Ga on Zn's site next to a vacancy of Zn in wurtzite ZnO [P63mc] (charge 0, spin 1/2, about C1 symmetry, nucleus: O with 4 Zn at 1.96 to 1.99 Å, 3.01 Å from the atom with the most spin, the lower in isotropic coupling's size of 2 such) was studied in DFT-HSE06, where its smallest-magnitude principal value of the ¹⁷O hyperfine tensor equals 1.48 MHz, its ¹⁷O principal hyperfine coupling constant (middle by magnitude) equals 1.54 MHz, its oxygen-17 hyperfine interaction tensor eigenvalue farthest from zero equals -15.6 MHz and its core contribution to the ¹⁷O Fermi contact term equals 4.73 MHz.
dissociative electron attachment to gas-phase BFBr yielding F⁻ and BBr was studied in CCSD(T)//ωB97X-D3(BJ) (remark: not checked against measurements), where its thermochemical threshold Eth(0 K) equals 2.01 eV.
An O atom (bonded to 4 Zn; 2.90 Å from the defect) at an O vacancy holding one H (charge +1; as H on metal; the missing O was bonded to 1 In, 1 Ga and 2 Zn; nearest metals Zn at 2.0 Å, Zn at 2.0 Å, In at 2.2 Å, Ga at 2.5 Å and Zn at 3.4 Å) in amorphous In-Ga-Zn oxide (In:Ga:Zn = 1:1:2) was studied in LAK on r2SCAN geometries (remark: such values missed their lab check; a learned potential made the glass), where its ¹⁷O quadrupole coupling constant (C_Q) equals 2.81 MHz.
hexafluoroacetylacetone (enol) adsorbed on hydroxylated monoclinic ZrO2(-111), with 4.5 bridging OH per nm² (molecular adsorption, coverage 0.75 nm⁻²) was studied in HSE06-D3//r2SCAN+rVV10 (remark: not checked against measurements; at best metastable, as a reacted form is lower in r2SCAN+rVV10; a bond of the surface opens), where its adsorption energy, defined as E(adsorbate/surface) − E(surface) − E(free adsorbate) equals -1.74 eV.
the aqueous cleavage of the Si-H bond of Si(SiH3)(NH2)(OH)-H (a cluster model of silicon with nitrogen) by water (associative route in pure H₂O, 3 explicit waters in addition to the reactants) was studied in ωB97M-V/C-PCM//B3LYP-D4 (remark: this method missed its lab check; probably overstates the barrier, as another protonated group would leave first), where its activation free energy at 25 °C (largest rise from the reactants or any earlier minimum) equals 90.1 kJ mol⁻¹ and its log10 of the per-bond transition state theory rate in s⁻¹ at 25 °C in pure H2O equals -3.0.
The reaction OH* + CF3C2H4SH → C3H4F3S* + H2O on amorphous SiO2 surface with an OH density of 4.1 nm⁻² (surface cell area 1.45 nm²) was studied in r2SCAN+rVV10 (remark: not checked against measurements; one patch of a glass that a learned potential made; the slab has a lower form), where its E(adsorbed products) − E(separated reactants) equals 0.13 eV, its reaction energy from the separated reactants to the separated products equals 0.35 eV and its ΔE_des (gaseous product) equals 0.22 eV.
An O atom (bonded to 2 In and 1 Ga; 2.81 Å from the defect) at an O vacancy (charge 0; the missing O was bonded to 2 In and 2 Ga; nearest metals Ga at 1.5 Å, Ga at 1.7 Å, In at 2.3 Å, In at 2.4 Å and Ga at 3.4 Å) in In-Ga-Zn oxide (amorphous, 4:1:1 metal atomic ratio) was studied in DFT-r2SCAN (remark: such values missed their lab check; a learned potential made the glass; the structure isn't a minimum in HSE06), where its ¹⁷O quadrupole coupling constant (C_Q) equals 4.17 MHz and its η (EFG) equals 0.76.
Within transition-state theory on r2SCAN+rVV10, tetrakis(dimethylamido)molybdenum adsorbed on a full inhibitor layer of acetylacetone (enol) (bound by Hacac + OH* → C5H7O2* + H2O; 3.6 per nm²) on amorphous Al2O3 surface with an OH density of 7.2 nm⁻² (surface cell area 1.11 nm²) (remark: not checked against measurements; one patch of a glass that a learned potential made; the slab has a lower form; with estimated vibrations) is found to have a log10 k_des (k_des in s⁻¹) for desorption of the intact molecule at 150 °C of 12.4.
Within HSE06 on r2SCAN geometries, a Zn atom (neighbours O at 1.97, 2.02, 2.04 and 2.09 Å; H at 1.74 Å; nearest metal In at 2.99 Å; 1.74 Å from the defect) at interstitial H (charge 0; as H on metal; nearest metals Zn at 1.7 Å, Zn at 2.3 Å, Zn at 2.9 Å, Ga at 3.1 Å and In at 3.4 Å) in underdense amorphous InGaZnO4 of density 5.24 g/cm³ (remark: a learned potential made the glass; this form is never the stable one in HSE06) is found to have a s-orbital spin population in the atom's PAW sphere of 0.003 electrons, a l = 1 projected spin population in the atom's PAW augmentation sphere of 0.015 electrons and a nd↑ − nd↓ in the atom's PAW sphere of 0.064 electrons.
the reaction Ru(acac)3* → Ru(acac)2* + acac* on Ru(0001) precovered with 3.8 NH per nm² (1.59 nm² cell, acac: acetylacetonate) was studied in harmonic transition-state theory on RPBE//rev-vdW-DF2 (remark: the barrier may be too high, as the path starts above the reactants' lowest state; any barrier to entering the layer is left out; DFT didn't follow the whole path; may be too fast, as any rise to the separated fragments isn't counted), where its log10 of the probability of reaction per impinging gas molecule at 300 °C, provided the layer does not block it equals -35.1.
the decomposition of surface-bound MoF6 to surface-bound MoF5 and fluorine adatom on Mo(110) was studied in r2SCAN+rVV10//rev-vdW-DF2 (remark: the same calculation in rev-vdW-DF2 missed its lab check; an adsorbed state has a lower form, perhaps behind a barrier; the saddle is mainly another motion than the bond's breaking), where its transition-state energy relative to the adsorbed reactant equals 0.56 eV.
An interstitial Fe atom in beta-silicon carbide (neutral charge state, spin moment 2 μB, defect density 1×10²⁰ cm⁻³) was studied in HSE06 (partly with r2SCAN force constants) + T-matrix and Boltzmann transport (remark: the same calculation in r2SCAN missed its lab check; leaves out scattering by the defect's spin or reorientation; from a small supercell, whose images affect the defect strongly), where its average rate of phonon scattering by defects at 2 THz equals 0.66 ns⁻¹, its average rate of phonon scattering by defects at 3 THz equals 6.0 ns⁻¹, its average rate of phonon scattering by defects at 4 THz equals 64 ns⁻¹, its average rate of phonon scattering by defects at 6 THz equals 210 ns⁻¹, its average rate of phonon scattering by defects at 8 THz equals 120 ns⁻¹ and its average rate of phonon scattering by defects at 12 THz equals 120 ns⁻¹.
The reaction O-H* + InMe3 → O-InMe2* + CH4 (first ligand exchange) on Si(100)-(2×1) with one Si–OH and one Si–H on every dimer (same-side OH ordering along the row) (cell area 1.18 nm²) was studied in transition-state theory on HSE06-D3(BJ)//r2SCAN+rVV10 with a CCSD(T) cluster correction (remark: r2SCAN+rVV10 missed its lab check on barriers), where its common logarithm of the rate coefficient in s⁻¹ for reaction from the adsorbed state at T = 300 °C equals 7.9 and its common logarithm of the rate coefficient in s⁻¹ for reaction from the adsorbed state at T = 400 °C equals 8.8.
The reaction N-H* + RuO4 → N-RuO3(OH)* on AlN(0001) with 75% of the surface Al atoms bearing NH2 and 25% bearing NH3 (surface cell area 1.00 nm²) was studied in r2SCAN+rVV10 (remark: the polar slab has an unscreened field), where its H–O separation at the saddle point for the bond that forms equals 1.15 angstrom, its Ru–N separation at the saddle point for the bond that forms equals 2.24 angstrom, its N–H separation at the saddle point for the bond that breaks equals 1.36 angstrom, its lower bound on the imaginary frequency of the transition state equals 1391 1/cm and its zero-point energy correction to the transition-state energy relative to the separated reactants equals -0.11 eV.
Within HSE06//r2SCAN+rVV10, initially clean rutile SnO2(110) with 3.1 O atoms per nm² each replaced by 2 Cl atoms (1.29 nm² supercell) (remark: sensitive to the slab's thickness) is found to have a vacuum-referenced VBM of the slab's upper half of -8.57 eV and an E_LUMO − E_vac for the upper half of the slab of -5.77 eV.
the peroxide state of self-trapped holes (charge +2) in amorphous In-Zn oxide with cation ratio In:Zn = 1:5 (charge +2, as a peroxide ion, with O bonded to Zn at 2.02 Å, Zn at 2.04 Å, Zn at 2.50 Å, and O bonded to Zn at 1.95 Å, In at 2.22 Å) was studied in DFT-r2SCAN (remark: a learned potential made the glass; the holes would rather be in the valence band), where its O–O bond length equals 1.493 angstrom, its harmonic frequency of the defect's highest localized mode with the host clamped equals 849 1/cm and its mean atoms-in-molecules (AIM) charge of that oxygen equals -0.69 e.
Within RPBE//rev-vdW-DF2, the decomposition of surface-bound CH2NH to surface-bound CHNH and hydrogen adatom on Co(0001) is found to have a transition-state energy relative to the adsorbed reactant of 0.29 eV and a transition-state energy relative to the gas-phase reactant of -0.27 eV.
The reaction Hf-N + NH3 → Hf-NH2 + H-N of one molecule with one Hf-N bond in Hf2Si2O5N2 glass (product of attack on Hf (linked to 4 O, 2 N) with N leaving (linked to 2 Si, 2 Hf, at 94°/96°/141° to the bond), for one representative linkage of 2.38 Å) was studied in r2SCAN+rVV10 (remark: a learned potential made the glass; other bonds change too), where its Bader atomic charge Q of the attacked hafnium centre equals 2.61 e, its Bader effective charge of the departing N atom equals -2.11 e, its Bader charge of the molecule-derived N equals -1.43 e and its q_Bader(transferred H) equals 0.52 e.
Within DD-PBE0 on r2SCAN geometries, ruthenium interstitial in amorphous InGaZnO4 (EF = E_CBM − Eg/2) (remark: not checked against measurements; a learned potential made the glass; the cell was lower at charge +3, which isn't counted) is found to have a preferred charge state of 4 e.
Within ωB97M-V/SMD//B3LYP-D4, the aqueous cleavage of the Si-O bond of Si(CH3)3-OSiH3 (a cluster model of a low-k organosilicate) by HF with acetic acid (3 further explicit waters, etchant at 1 mol/L, its parts already together, direct path with no adduct) (remark: this method missed its lab check) is found to have a gas-phase electronic energy component of the Gibbs free energy of activation at 25 °C of 83.2 kJ mol⁻¹, an implicit solvation term in ΔG‡ (25 °C) of -49.6 kJ mol⁻¹, a zero-point energy contribution to the Gibbs free energy of activation at 25 °C of 3.5 kJ mol⁻¹, a ΔH‡_thermal (25 °C, excl. ZPE) of 1.3 kJ mol⁻¹ and a −TΔ‡S (25 °C) of 53.6 kJ mol⁻¹.
The reaction PC4H11O3* → PC4H10O2* + HO* at a full inhibitor layer of butylphosphonic acid (bound by BuPO3H2 → PC4H10O3* + ½ H2; 5.4 per nm²) on clean W(110) (surface cell area 1.48 nm²) was studied in rev-vdW-DF2//r2SCAN+rVV10 (remark: r2SCAN+rVV10 missed its lab check on layers' densities and losses; an unconfirmed saddle; other bonds change too; the initial surface has a lower form), where its activation energy equals 0.52 eV.
the H3PO4-aided Si-O hydrolysis step in aqueous etching of Hf silicate (cluster model Si(OH)3-OHf(OH)3) (3 additional explicit H₂O, etchant at 1 mol L⁻¹, associative reaction path) was studied in ωB97M-V/C-PCM//B3LYP-D4 (remark: this method missed its lab check; in ωB97M-V/SMD it lies below a neighboring minimum, so is no barrier from that side; includes the metal's uptake of water; the metal may hold too few waters; forms with a further bridge, which can be much lower, were left out), where its ΔG‡ for Si-O bond cleavage via TS3 measured from the separated reactants at 25 °C equals -11.9 kJ mol⁻¹.
the gas-phase dissociative electron attachment e⁻ + SnMe3(CF3) → SnMe2(CF3) + CH3⁻ was studied in ωB97M-V//ωB97X-D3(BJ) (remark: not checked against measurements), where its thermochemical threshold Eth(0 K) equals 2.96 eV.
The reaction N-H* + SiH2(NEt2)2 → N-SiH(NEt2)2* + H2 (first ligand exchange) on (0001) surface of β-Si3N4 covered with NH2 (6.0 nm⁻²) and NH (6.0 nm⁻²) (cell area 1.50 nm²) was studied in r2SCAN+rVV10, where its highest occupied level of the slab relative to the vacuum level before the reaction equals -4.24 eV, its E_LUMO of the slab vs. vacuum (before the step) equals -0.54 eV and its Δμz per cell at the TS relative to the surface before reaction (z along the outward normal) equals -0.26 e Å.